Computed values

When a vacancy of B in BN (F-43m) (charge -2, spin 1/2, about C3v symmetry, nucleus: B with 4 N at 1.48 to 1.61 Å, 4.02 Å from the atom with the most spin, mean of 3 alike) is calculated with r2SCAN on HSE06 geometries, the boron-11 quadrupole coupling constant (QCC) is -1.29 MHz and the N↑ − N↓ in the atom's Voronoi cell is 0.003 electrons.